First-principles data

Compound; Case; Method; Remark; Final-state (screening) contribution to the Zn 2p3/2 binding energy shift from the substrate line [eV]
hydroxyl-covered wurtzite-type ZnO(0001) bearing 5.6 bridge-bonded OH groups per square nanometer; "surface Zn atom (bonded to 3 O; 1.5 Å below the adsorbate-free surface's top heavy atom) beside reacted AlMe3 (split into C2H6Al (on O) and CH3 (on Zn)), adsorption density 0.92 nm⁻²"; r2SCAN ΔSCF on r2SCAN+rVV10 geometries; "its lab check passed, but had no case like this; the slab has an unscreened polarization field; other products may be lower"; 0.05